## p(2×1)-O/Mo(110) with O at 0.5 ML in 3-fold hollow sites, recoil ejection of Mo from the surface, outward kick perpendicular to the surface on the Mo atom (10 Mo-Mo plus 2 Mo-O surface bonds, 1.12 Å below the top atom), 1.12 nm² supercell at 0 K, one trajectory after 11.75 eV recoil
r2SCAN molecular dynamics results
mag. moment on the Mo (atomic spheres, 10.6 fs): 0.00 Bohr magnetons
mag. moment on the Mo (atomic spheres, 23.12 fs): 1.69 Bohr magnetons
mag. moment on the Mo (atomic spheres, 36.78 fs): 2.82 Bohr magnetons
mag. moment on the Mo (atomic spheres, 49.12 fs): 3.36 Bohr magnetons
mag. moment on the Mo (atomic spheres, 65.78 fs): 3.84 Bohr magnetons
mag. moment on the Mo (atomic spheres, 83.78 fs): 4.07 Bohr magnetons

## interstitial O near the interface of monoclinic HfO2(001) on amorphous SiO2, 0.1 Å into the monoclinic HfO2 from interface 1, bonded to 1 O at charge +2, bonded to 2 Si at charge -2, Fermi level at the VBM of monoclinic HfO2, against O2 molecules
HSE06 results
remark: one site in one model; includes a wider rearrangement of the stack; its depth differs with its charge; not checked against measurements
defect formation energy E_f for q = -1: 3.14 eV

## GaN(0001), with NH2 on three in four of the top Ga atoms and NH3 on the rest, etch step *Ga + *NH2 + HBr(g) → *Ga-Br + NH3(g) (HBr turning NH2 into NH3), 1.05 nm² cell
ωB97M-V//r2SCAN+rVV10 results
remark: not checked against measurements; the polar slab has an unscreened field
E_rxn at the best site found, isolated reactants to isolated products: -1.29 eV
final-state energy before desorption, relative to the separated reactants: -0.74 eV

## reaction AlH3(N(CH3)3)* → AlH3* + N(CH3)3* on Ir(111) precovered with 3.1 acac per nm², 1.61 nm² cell, acac: acetylacetonate
harmonic transition-state theory on r2SCAN+rVV10//rev-vdW-DF2 results
remark: the same calculation in rev-vdW-DF2 missed its lab check on clean surfaces' barriers; a bond is so stretched that an adsorbate may be little more than its pieces; the layer rearranges into a higher form than its reference, and a lower one may exist; an adsorbed state may be short-lived; it may split as it lands; the layer has a lower arrangement that the search missed; the barrier may be far too high, as the path may not begin at the reactant's lowest pose; the search may have missed a lower arrangement of the layer; only an estimate, as no saddle converged; may be too fast, as any rise to the separated fragments isn't counted
decadic logarithm of the forward rate coefficient in s⁻¹ at 200 °C: -3.5
decadic logarithm of the forward rate coefficient in s⁻¹ at 300 °C: -0.4
decadic logarithm of the forward rate coefficient in s⁻¹ at 400 °C: 1.8

## wurtzite AlN co-doped with Mg (16.7% of cation sites) and Ge (16.7% of cation sites), zero external stress, single Al32Mg8Ge8N48 SQS cell, concerted ferroelectric switching via layered hexagonal geometry
r2SCAN+rVV10 results
remark: this method missed its lab check; real films switch at far lower fields
forward intrinsic coercive field (maximum-slope estimate from the switching path): 33.0 MV/cm
backward-switching intrinsic Ec, from the steepest gradient of the energy–polarization path: 32.2 MV/cm

## wurtzite ZnO doped with Ga (8.33% of cation sites), charge-compensated by cation vacancies (4.17% of cation sites), 0 GPa, one Zn42Ga4O48 quasirandom supercell, lowest of the unconstrained ferroelectric switching paths found, 48 formula units
HSE06 on r2SCAN+rVV10 geometries results
remark: not checked against measurements
ferroelectric switching barrier: 40.7 meV per formula unit

## HfO2(-111) (monoclinic, fluorinated surface, 18.3 F/nm²), reaction Hf* + 4 F* + 3 CF3COOH(g) → Hf vacancy + HfF(CF3COO)3(g) + 3 HF(g) at a top Hf atom (originally bonded to 6 F; already out on the surface, 6.3 Å from its lattice site), surface: rebuilt, cell area: 1.31 nm²
r2SCAN+rVV10 results
remark: this method missed its lab check on which materials etch; the surface has many rebuilt forms, and lower ones may exist; the surface is metastable, as it has a lower form
overall reaction energy per atom removed: 3.04 eV

## AlF3 on Rh(100)
rev-vdW-DF2 results
ΔE_ZPE,ads: 0.01 eV
net charge of the adsorbed species by Bader analysis: -0.07 e
ΔWF on adsorption, 1.16 nm² per adsorbate: 0.72 eV
highest harmonic wavenumber of the adsorbate: 819 cm^-1

## monoclinic ZrO2, Nb_Zr, charge -1, spin 1, about C1 symmetry, nucleus: O with 2 Zr at 2.01 to 2.09 Å and 1 Nb at 2.13 Å, 2.13 Å from the atom with the most spin
r2SCAN on HSE06 geometries results
remark: in a test radical the isotropic part was over 25% off the all-electron value
¹⁷O isotropic hyperfine coupling constant: -0.40 MHz
anisotropic ¹⁷O hyperfine coupling constant b (A∥ = a + 2b): 1.09 MHz

## 4-layer stack of BN in Ab Ba Ab Ba stacking, registry given bottom first, anions in caps
rev-vdW-DF2 results
remark: not checked against measurements; this method probably binds layers somewhat too strongly
binding energy per interface between layers: 21.01 meV/Å²

## amorphous multicomponent oxide with In, Ga and Zn cations in a mole ratio of 1:3:6, O atom (neighbours Ga at 1.90 Å (which has 5 O), Zn at 1.95 Å (4 O), In at 2.13 Å (5 O), Zn at 2.48 Å (4 O); 2.6 Å from the defect) at an O vacancy holding two H (charge 0; as two H on metals; the missing O was bonded to 3 In and 1 Zn; nearest metals Zn at 2.3 Å, In at 2.3 Å, In at 2.4 Å, In at 2.5 Å and In at 3.0 Å)
HSE06 on r2SCAN geometries results
remark: such values missed their lab check; a learned potential made the glass
¹⁷O QCC (C_Q): 3.16 MHz
EFG asymmetry parameter η: 0.30

## gas-phase oxidative addition Ir(EtCp)(CO) + SiH4 → IrH(EtCp)(SiH3)(CO)
ωB97X-D3(BJ) results
r_Si–H (broken bond, product geometry): 2.49 Å
Mayer bond order between the formerly bonded Si and H atoms in the product: 0.09
d(Ir–Si) of the new bond in the product: 2.34 Å
Mayer bond order of the new Ir-Si bond in the product: 0.94
d(Ir–H) of the new bond in the product: 1.59 Å
Mayer bond order of the new Ir-H bond in the product: 0.83

## 4H-SiC, Sc_Si–O_i center, 4H polytype, charge +1, spin 1, on the quasi-cubic site of Si, about C1 symmetry, nucleus: O with 1 C at 1.37 Å, 1 Si at 1.68 Å and 1 Sc at 2.03 Å, part of the defect, 1.37 Å from the atom with the most spin
DD-PBE0 on HSE06 geometries results
remark: the ground state is unsure
¹⁷O isotropic hyperfine coupling constant: -5.25 MHz
anisotropic ¹⁷O hyperfine coupling constant b (A∥ = a + 2b): -5.82 MHz
CQ(¹⁷O): 8.52 MHz
atomic spin population (Voronoi partitioning): 0.090 electrons

## bare TiN(100), C atom (in C3H8N; bonded to 2 H, N and C) of the adsorbed product of the step Zr(NEtMe)4 → Zr(NEtMe)3* + NEtMe*, coverage 0.86 per nm²
PBEsol ΔSCF on r2SCAN+rVV10 geometries results
remark: not checked against measurements; the product may have lower forms; the hole is probably overscreened in this small cell
core-level C 1s binding-energy shift (relative to C bonded to 2 H, N and C in gaseous Zr(NEtMe)4, after adding the adsorbate-free surface's work function): -1.63 eV

## the transition state in the aqueous oxidation of the Ge-Ge bond of Ge(GeH3)(SiH3)(OH)-GeH3 (a cluster model of SiGe) by H2O2, 3 further explicit waters, etchant at 1 mol/L, one-step oxidation; at this point: 2 Ge-O bonds form, Ge-Ge breaks and O-O breaks
B3LYP-D4/C-PCM results
Ge–Ge distance to the leaving group: 2.543 Å
imaginary frequency magnitude: 494 cm^-1
Ge-O distance (forming bond): 2.087 Å
entering group–reaction centre–leaving group angle: 66 °

## diamond cubic Si in Fd-3m, As on Si's site next to Zn on Si's site, net spin 1 μB at charge 0 and 0 μB at charge -1
r2SCAN + one-dimensional multiphonon theory with HSE06 coupling results
remark: less sure for a partly filled level; depends on the cell's size; from an extrapolated curve; other routes probably dominate; such values missed their lab check badly, and real capture can be far faster
direct MPE electron capture cross section at 300 K (initial charge 0): 8.1e-24 cm²
direct MPE hole capture cross section at 300 K (initial charge -1): 5.7e-15 cm²